Q: What does r²SCAN molecular dynamics give for the recoil ejection of HfF4 from the surface of reconstructed bare monoclinic HfO$_2$(001) with O then replaced by 2 F at 11.4 per nm² (outward-normal kick to the whole HfF$_4$ group incl. shared ligands, 2 Hf-O, 1 Hf-F and 4 F-Hf bonds to the surface, Hf 1.22 Å below the highest atom, 1.06 nm² cell, 0 K, one trajectory, 19.1 eV recoil) (remark: may be off, as the trajectory didn't conserve energy well)?
A: The height gain of the HfF$_4$ after 134.59 fs is 3.53 angstrom, the height gain of the HfF$_4$ after 164.08 fs is 4.04 angstrom, the height gain of the HfF$_4$ after 195.78 fs is 4.50 angstrom, the height gain of the HfF$_4$ after 235.88 fs is 5.03 angstrom, the height gain of the HfF$_4$ after 275.18 fs is 5.52 angstrom and the height gain of the HfF$_4$ after 316.13 fs is 6.01 angstrom.